Simulation summary

Crystal, Space group, Theory, Result
Ge1 In1 Te3, P-31m, HSE06 + SOC, electrical conductivity per relaxation time σ/τ of the undoped material at 600 K 0.0025 ×10¹⁸ per Ω m s; electrical conductivity per relaxation time σ/τ of the undoped material at 900 K 0.067 ×10¹⁸ per Ω m s
Bi4 Ge1 S7, Cm, HSE06 + SOC, smallest principal value of intrinsic σ/τ at room temperature 1.4e-05 ×10¹⁸ per Ω m s; smallest principal value of intrinsic σ/τ at 600 K 0.0082 ×10¹⁸ per Ω m s; smallest principal value of intrinsic σ/τ at 900 K 0.080 ×10¹⁸ per Ω m s
As1 Cu1 Ge1 S1, R3m, HSE06 + SOC, undoped electrical conductivity over relaxation time along the a axis at room temperature 0.0010 ×10¹⁸ per Ω m s; undoped electrical conductivity over relaxation time along the a axis at 600 K 0.13 ×10¹⁸ per Ω m s; undoped electrical conductivity over relaxation time along the a axis at 900 K 0.88 ×10¹⁸ per Ω m s; intrinsic c-axis conductivity normalised by the relaxation time τ at room temperature 0.00039 ×10¹⁸ per Ω m s; intrinsic c-axis conductivity normalised by the relaxation time τ at 600 K 0.055 ×10¹⁸ per Ω m s; intrinsic c-axis conductivity normalised by the relaxation time τ at 900 K 0.42 ×10¹⁸ per Ω m s
C12H2AgBr2N4, P-1, HSE06 + SOC, smallest principal value of intrinsic σ/τ at room temperature 6.1e-05 ×10¹⁸ per Ω m s; smallest principal value of intrinsic σ/τ at 600 K 0.025 ×10¹⁸ per Ω m s; smallest principal value of intrinsic σ/τ at 900 K 0.18 ×10¹⁸ per Ω m s